Computed values

[DFT (PBEsol)] PbZnSe2 [R-3m, no. 166], external pressure of 1 GPa: density of states N(E) averaged over approximately EF ± 0.2 eV = 0.060 states/eV per atom